Compound, System, Theory, Remark, Result
reaction Mo(PhEt)2* → Mo(cyclo[C(CHCH3)CHCHCHCHCH])(PhEt)* + H* on Mo(110) precovered with 4.6 O per nm², "1.75 nm² cell, PhEt: ethylbenzene", rev-vdW-DF2, this method missed its lab check on clean surfaces' barriers, forward activation barrier from the adsorbed reactant 0.25 eV; difference in gas-referenced transition-state energy between the covered and clean surfaces (covered − clean) 0.21 eV
Ti(NH)Cl(ads) → Ti(NH)(ads) + Cl(ads) on TiN(100) with mixed N/Ti termination, -, rev-vdW-DF2, this method missed its lab check, forward activation barrier from the adsorbed reactant 1.47 eV